First-principles data

- NaYI4 in P2/c: r2SCAN bulk elastic modulus 14 GPa
- Fe2MnSi in Fm-3m, neutral Fe vacancy, Fe-rich: r2SCAN energy of formation 0.80 eV
- AcSi<sub>2</sub>(110) surface in I4<sub>1</sub>/amd, no. 141: r2SCAN surface formation energy 0.81 J/m^2
- wurtsalt ZrZnN<sub>2</sub> in P3m1, no. 156: derived from a search for surface states (r2SCAN) (remark: a learned potential puts a cut that couldn't be used 0.15 J/m² lower) surface-to-bulk band gap ratio (semilocal DFT) 94 %